{"formula": "Pm-3m YMg(100) on I4mm BaSrTi2O6(110) [perovskite (100)]", "xc": "r²SCAN+rVV10", "d_min (film–substrate) [angstrom]": 2.37, "interface dipole [eV]": -1.00}